Cu5Ir (Amm2)
functional: PET-OMat-S (machine-learned potential)
Hill shear modulus: 47.41 GPa
Hill Young's modulus EH: 129.9 GPa
Poisson's ratio (Voigt–Reuss–Hill average): 0.370
speed of sound (longitudinal, polycrystalline): 4.504 km/s
transverse elastic wave velocity in the polycrystal: 2.043 km/s
elastic Debye temperature θD: 296.1 K

Y2Ru2O7 (Fd-3m), biaxial ε∥ = -1%, (001) plane
functional: MACE-MPA-0 (machine-learned potential)
cell volume per atom: 12.1 A^3/atom

MgTiF6 (Fm-3m)
functional: TASK
remark: doubtful
CBM effective mass: 7.69 m₀

CS2 (P42/mnm)
functional: DFT (LDA)
remark: doubtful
directionally averaged hole effective mass (harmonic mean): 0.923 m₀